Simulation summary

r2SCAN meta-GGA predicts that a Zn atom (bonded to 4 O; 1.92 Å from the defect) at an O vacancy (charge +2; the missing O was bonded to 1 In and 3 Zn; nearest metals Zn at 1.9 Å, Zn at 2.3 Å, In at 2.3 Å, Zn at 2.6 Å and Zn at 2.9 Å) in In-Zn-O in the amorphous phase (In:Zn at. ratio 1:2) (remark: not checked against measurements; a learned potential made the glass; without the cell's charged background, about 0.2 eV higher per unit of positive charge; with the core hole its sign may differ) has an initial-state Zn 1s binding-energy shift (relative to its element's mean in the defect-free film) of 0.17 eV and an initial-state Zn 1s binding-energy shift (relative to the same atom without the defect) of -0.07 eV.

r2SCAN meta-GGA predicts that a Zn atom (bonded to 5 O; 3.85 Å from the defect) at interstitial H (charge -1; as H on metal; nearest metals Zn at 1.6 Å, In at 1.9 Å, In at 2.8 Å, Ga at 3.1 Å and In at 3.4 Å) in amorphous mixed oxide of indium, gallium and zinc in the atomic proportions 3:2:1 (remark: not checked against measurements; a learned potential made the glass; usually not the lowest form at this charge; includes a lasting rearrangement of the glass; without the cell's charged background, about 0.2 eV higher per unit of positive charge; with the core hole its sign may differ) has an initial-state Zn 1s binding-energy shift (relative to its element's mean in the defect-free film) of -0.61 eV and an initial-state Zn 1s binding-energy shift (relative to the same atom without the defect) of -0.12 eV.

r2SCAN meta-GGA gives a Zn atom (bonded to 4 O; 3.32 Å from the defect) at an O vacancy (charge 0; the missing O was bonded to 1 In, 1 Ga and 2 Zn; nearest metals Ga at 1.4 Å, Zn at 1.6 Å, Zn at 1.7 Å, In at 2.7 Å and Zn at 3.3 Å) in amorphous In-Ga-Zn oxide (In:Ga:Zn = 5:1:6) (remark: not checked against measurements; a learned potential made the glass; with the core hole its sign may differ) an initial-state Zn 1s binding-energy shift (relative to its element's mean in the defect-free film) of 0.32 eV and an initial-state Zn 1s binding-energy shift (relative to the same atom without the defect) of -0.04 eV.

r2SCAN meta-GGA predicts that a Zn atom (bonded to 4 O; 3.40 Å from the defect) at an O vacancy (charge +2; the missing O was bonded to 3 Ga; nearest metals Ga at 2.2 Å, Ga at 2.3 Å, Ga at 2.4 Å, Ga at 2.9 Å and Ga at 3.3 Å) in Ga-Zn-O in the amorphous phase (Ga:Zn at. ratio 5:1) (remark: not checked against measurements; a learned potential made the glass; without the cell's charged background, about 0.2 eV higher per unit of positive charge; with the core hole its sign may differ) has an initial-state Zn 1s binding-energy shift (relative to its element's mean in the defect-free film) of -0.07 eV and an initial-state Zn 1s binding-energy shift (relative to the same atom without the defect) of 0.11 eV.

r2SCAN meta-GGA gives a Zn atom (bonded to 5 O; 3.84 Å from the defect) at two interstitial H from a split H2 (charge 0; as one H on metal and a hydroxyl; the metals nearest to either H are Zn at 1.6 Å, Ga at 2.4 Å, Zn at 2.5 Å, Ga at 2.6 Å and Zn at 2.7 Å) in a-InGaZnO<sub>4</sub> (low density, 5.53 g/cc) (remark: not checked against measurements; a learned potential made the glass; with the core hole its sign may differ) an initial-state Zn 1s binding-energy shift (relative to its element's mean in the defect-free film) of -0.45 eV and an initial-state Zn 1s binding-energy shift (relative to the same atom without the defect) of 0.01 eV.

r2SCAN meta-GGA predicts that a Zn atom (bonded to 4 O; 2.89 Å from the defect) at an O vacancy with one H 3.4 Å away (charge -1; as H on metal; the missing O was bonded to 1 In, 1 Ga and 2 Zn; the metals nearest to the vacant site are In at 1.4 Å, In at 2.1 Å, In at 2.1 Å, Zn at 3.0 Å and Ga at 3.4 Å) in amorphous mixed oxide of indium, gallium and zinc in the atomic proportions 4:2:3 (remark: not checked against measurements; a learned potential made the glass; metals trap two of the electrons, and in HSE06 such forms are almost never as stable as charge +1; without the cell's charged background, about 0.2 eV higher per unit of positive charge; with the core hole its sign may differ) has an initial-state Zn 1s binding-energy shift (relative to its element's mean in the defect-free film) of 0.11 eV and an initial-state Zn 1s binding-energy shift (relative to the same atom without the defect) of -0.24 eV.

r2SCAN meta-GGA predicts that a Zn atom (bonded to 5 O; to 4 O without the defect; 3.35 Å from the defect) at an O vacancy holding two H (charge 0; as two H on metals; the missing O was bonded to 3 In; nearest metals In at 1.8 Å, In at 2.2 Å, In at 2.3 Å, In at 3.1 Å and In at 3.3 Å) in amorphous In-Zn oxide (In:Zn = 5:1) (remark: not checked against measurements; a learned potential made the glass; includes a lasting rearrangement of the glass; with the core hole its sign may differ) has an initial-state Zn 1s binding-energy shift (relative to its element's mean in the defect-free film) of -0.02 eV and an initial-state Zn 1s binding-energy shift (relative to the same atom without the defect) of -0.05 eV.

r2SCAN meta-GGA predicts that a Zn atom (bonded to 4 O; 3.97 Å from the defect) at interstitial H (charge -1; as H on metal; nearest metals In at 1.8 Å, In at 2.3 Å, Ga at 2.4 Å, Ga at 2.7 Å and Ga at 3.1 Å) in amorphous In-Ga-Zn oxide (In:Ga:Zn = 1:3:2) (remark: not checked against measurements; a learned potential made the glass; usually not the lowest form at this charge; includes a lasting rearrangement of the glass; without the cell's charged background, about 0.2 eV higher per unit of positive charge; with the core hole its sign may differ) has an initial-state Zn 1s binding-energy shift (relative to its element's mean in the defect-free film) of -0.01 eV and an initial-state Zn 1s binding-energy shift (relative to the same atom without the defect) of 0.24 eV.

r2SCAN meta-GGA gives a Zn atom (bonded to 4 O; 3.39 Å from the defect) at interstitial H (charge -1; as H on metal; nearest metals Ga at 1.6 Å, In at 1.9 Å, Ga at 2.9 Å, In at 3.3 Å and Ga at 3.4 Å) in amorphous In-Ga-Zn oxide (In:Ga:Zn = 2:3:1) (remark: not checked against measurements; a learned potential made the glass; usually not the lowest form at this charge; includes a lasting rearrangement of the glass; without the cell's charged background, about 0.2 eV higher per unit of positive charge; with the core hole its sign may differ) an initial-state Zn 1s binding-energy shift (relative to its element's mean in the defect-free film) of 0.05 eV and an initial-state Zn 1s binding-energy shift (relative to the same atom without the defect) of -0.02 eV.

r2SCAN meta-GGA gives a Zn atom (bonded to 4 O; 3.37 Å from the defect) at interstitial H (charge -1; as a hydroxyl; nearest metals In at 2.6 Å, Zn at 2.7 Å, In at 2.7 Å, Zn at 2.9 Å and Zn at 2.9 Å) in In-Zn-O in the amorphous phase (In:Zn at. ratio 1:3) (remark: not checked against measurements; a learned potential made the glass; it may ionize in a larger cell; metals trap two of the electrons, and in HSE06 such forms are almost never as stable as charge +1; includes a lasting rearrangement of the glass; without the cell's charged background, about 0.2 eV higher per unit of positive charge; with the core hole its sign may differ) an initial-state Zn 1s binding-energy shift (relative to its element's mean in the defect-free film) of 0.35 eV and an initial-state Zn 1s binding-energy shift (relative to the same atom without the defect) of 0.20 eV.

r2SCAN meta-GGA predicts that a Zn atom (bonded to 4 O; 3.82 Å from the defect) at an O vacancy holding one H (charge +1; as H on metal; the missing O was bonded to 3 Ga and 1 Zn; nearest metals Ga at 1.8 Å, Ga at 2.0 Å, Ga at 2.4 Å, Zn at 2.6 Å and Ga at 3.6 Å) in amorphous mixed oxide of indium, gallium and zinc in the atomic proportions 1:4:1 (remark: not checked against measurements; a learned potential made the glass; without the cell's charged background, about 0.2 eV higher per unit of positive charge; with the core hole its sign may differ) has an initial-state Zn 1s binding-energy shift (relative to its element's mean in the defect-free film) of 0.22 eV and an initial-state Zn 1s binding-energy shift (relative to the same atom without the defect) of -0.03 eV.

r2SCAN meta-GGA predicts that a Zn atom (bonded to 4 O; 2.63 Å from the defect) at interstitial H (charge -1; as a hydroxyl; nearest metals Zn at 2.6 Å, Ga at 2.7 Å, In at 2.7 Å, In at 2.7 Å and Zn at 3.1 Å) in amorphous mixed oxide of indium, gallium and zinc in the atomic proportions 2:1:1 (remark: not checked against measurements; a learned potential made the glass; it may ionize in a larger cell; metals trap two of the electrons, and in HSE06 such forms are almost never as stable as charge +1; without the cell's charged background, about 0.2 eV higher per unit of positive charge; with the core hole its sign may differ) has an initial-state Zn 1s binding-energy shift (relative to its element's mean in the defect-free film) of 0.11 eV and an initial-state Zn 1s binding-energy shift (relative to the same atom without the defect) of -0.06 eV.